First-principles data

Calculations on a surface Ti atom (bonded to 5 O; 4.5 Å below the adsorbate-free surface's top heavy atom) beside reacted XeF2 (split into Xe (with no bond to the surface) and 2 × F (on Ti)) on pristine anatase TiO2(101) (coverage 0.86 per nm²) with r²SCAN on r²SCAN+rVV10 geometries (remark: other products may be lower) yield a Bader effective charge of titanium in the ground state of 2.28 e and a Bader charge on Ti in the core-hole state, including the charge of the hole of 2.07 e.